First-principles data

rutile stannic oxide, Zn substitutional on Sn next to a Nb substitutional on Sn ($\mathrm{Zn_{Sn}}$–$\mathrm{Nb_{Sn}}$), charge 0, spin 1/2, about Cs symmetry, nucleus: Sn with 6 O at 2.00 to 2.17 Å, 2.17 Å from the atom with the most spin by HSE (remark: the isotropic part lacks core polarization) → Fermi contact term of the ¹¹⁹Sn hyperfine interaction 116 MHz, anisotropic ¹¹⁹Sn hyperfine coupling constant b (A∥ = a + 2b) 6.22 MHz